At the r²SCAN+rVV10 with HSE06 band edges level, P41212 TeO2(101) on P4/nmm LaOCl(001) shows a ΔEv (film relative to the substrate) of 0.797 eV and a ΔEc (film relative to the substrate) of -0.680 eV.